Computed values

Within DFT-r2SCAN, Ca₂Cu₃InGe₄ (space group P4̄m2) is found to have a nearest-neighbour Cu–Ge distance of 2.37 Å, a nearest-neighbour In–Ge distance of 2.66 Å and a nearest-neighbour Ca–Cu distance of 3.15 Å.
cesium calcium bromide (space group I4/mcm) was studied in r2SCAN+rVV10, where its nearest-neighbour Ca–Br distance equals 2.84 Å and its nearest-neighbour Cs–Br distance equals 3.70 Å.
Rb₃TlCl₆ (space group P2₁/c) was studied in r2SCAN+rVV10, where its nearest-neighbour Tl–Cl distance equals 2.55 Å and its nearest-neighbour Rb–Cl distance equals 3.11 Å.
ZrMnIr (space group Imma) was studied in DFT-r2SCAN, where its dNN(Mn–Mn) equals 2.51 Å, its nearest-neighbour Mn–Ir distance equals 2.58 Å and its nearest-neighbour Zr–Mn distance equals 2.99 Å.
Fr₂LiTlCl₆ (space group Fm3̄m) was studied in r2SCAN+rVV10, where its nearest-neighbour Li–Cl distance equals 2.60 Å, its nearest-neighbour Tl–Cl distance equals 2.60 Å and its nearest-neighbour Fr–Cl distance equals 3.68 Å.
Within r2SCAN+rVV10, C₁₀H₁₂Br₄Cl₂CuN₂O (space group P1̄) is found to have a nearest-neighbour H–O distance of 0.97 Å, a nearest-neighbour N–H distance of 1.03 Å, a nearest-neighbour H–C distance of 1.08 Å, a dNN(C–C) of 1.38 Å, a nearest-neighbour C–Cl distance of 1.71 Å and a nearest-neighbour Cu–Br distance of 2.36 Å.
Within DFT-r2SCAN, Mg14ZnGa (space group Amm2) is found to have a nearest-neighbour Mg–Zn distance of 2.96 Å, a nearest-neighbour Mg–Ga distance of 2.97 Å and a dNN(Mg–Mg) of 3.04 Å.
MgHfTi (space group P4/nmm) was studied in DFT-r2SCAN, where its nearest-neighbour Hf–Ti distance equals 2.96 Å and its dNN(Mg–Mg) equals 3.01 Å.
NaMn₂CrCl₈ (space group P2/m) was studied in r2SCAN+U, where its nearest-neighbour Cr–Cl distance equals 2.36 Å, its nearest-neighbour Mn–Cl distance equals 2.48 Å and its nearest-neighbour Na–Cl distance equals 2.65 Å.
Within r2SCAN+rVV10, CaAg₂SiTe₄ (space group I222) is found to have a nearest-neighbour Si–Te distance of 2.52 Å, a nearest-neighbour Ag–Te distance of 2.74 Å and a nearest-neighbour Ca–Te distance of 3.26 Å.
Within DFT-r2SCAN, Zr₆PdC₄ (space group Cmcm) is found to have a nearest-neighbour Zr–C distance of 2.26 Å and a nearest-neighbour Zr–Pd distance of 2.64 Å.
Within DFT-r2SCAN, Ba₂MgIn₇ (space group P4̄m2) is found to have a dNN(In–In) of 2.84 Å, a nearest-neighbour Mg–In distance of 2.96 Å and a nearest-neighbour Ba–In distance of 3.73 Å.
Within DFT-r2SCAN, FrNp₂O₇ (space group P2/m) is found to have a nearest-neighbour Np–O distance of 1.80 Å and a nearest-neighbour Fr–O distance of 3.20 Å.
TiCoIrZn (space group F-43m) was studied in DFT-r2SCAN, where its nearest-neighbour Co–Zn distance equals 2.58 Å, its nearest-neighbour Ir–Zn distance equals 2.58 Å and its nearest-neighbour Ti–Co distance equals 2.58 Å.
Ba2InSbAs (space group P21/m) was studied in r2SCAN+rVV10, where its nearest-neighbour In–As distance equals 2.60 Å, its nearest-neighbour In–Sb distance equals 2.96 Å and its nearest-neighbour Ba–As distance equals 3.21 Å.
NaPb₂NpBr₈ (space group P2/m) was studied in r2SCAN+rVV10, where its nearest-neighbour Np–Br distance equals 2.89 Å, its nearest-neighbour Pb–Br distance equals 2.93 Å and its nearest-neighbour Na–Br distance equals 2.95 Å.